Cs₃Ag₂Cl₂F₅ in I4/mmm
functional: HSE06 hybrid DFT
largest unsigned sphere-projected magnetic moment among silver sites: 0.53 μ_B
largest unsigned sphere-projected magnetic moment among chlorine sites: 0.15 μ_B